Simulation summary

Calculations on Be₂MoN₄Zn [Pc] with hybrid DFT (HSE06) yield a calculated min. direct gap of 3.22 eV.
With hybrid DFT (HSE06), we obtain for AuI₄Li [P2₁/c] a calculated min. direct gap of 1.34 eV.
Calculations on trilithium niobate [P-43m] with hybrid DFT (HSE06) yield a calculated min. direct gap of 7.05 eV.
With r2SCAN+U, we obtain for FeTiO3 [C2/c] a calculated min. direct gap of 1.83 eV.
With HSEsol, we obtain for Cl₂F₂RbTl [Cmcm] a calculated min. direct gap of 3.83 eV, a calculated density of 4.38 g cm⁻³ and an E_hull (compound itself excluded from the hull) of -11 meV atom⁻¹.
Calculations on AgCl₆Rb₂Tm [Fm-3m] with hybrid DFT (HSE06) (remark: 4f levels left out) yield a calculated min. direct gap of 5.77 eV.
Calculations on half-Heusler GaLiSn with hybrid DFT (HSE06) yield a calculated min. direct gap of 0.43 eV.
Calculations on AuBiRb₂ [Cmcm] with r2SCAN+rVV10 yield a calculated min. direct gap of 1.26 eV.
With hybrid DFT (HSE06), we obtain for BS₃Tl₃ [P2₁/m] a calculated min. direct gap of 1.83 eV.
With r2SCAN+rVV10, we obtain for Co3Se4O10Cl2 [C2/m] a calculated min. direct gap of 1.56 eV.
Calculations on Co₄Si₃Ti₃ [P3m1] with DFT (r2SCAN) yield a calculated min. direct gap of 0.70 eV.
With hybrid DFT (HSE06), we obtain for Hg₃I₃P [Pm] a calculated min. direct gap of 1.71 eV.
Calculations on AlCs₂CuF₆ [P4/mmm] with hybrid DFT (HSE06) yield a calculated min. direct gap of 4.59 eV.
With hybrid DFT (HSE06), we obtain for CsF₆HfNa [F-43m] a calculated min. direct gap of 9.45 eV, a calculated density of 4.31 g cm⁻³ and an E_hull (compound itself excluded from the hull) of 16 meV atom⁻¹.
Calculations on NaLu5S8 [P2/m] with DFT (r2SCAN) yield a calculated min. direct gap of 1.69 eV.
With hybrid DFT (HSE06), we obtain for potassium hexaiodotellurate(IV) [P2₁/c] a calculated min. direct gap of 2.44 eV.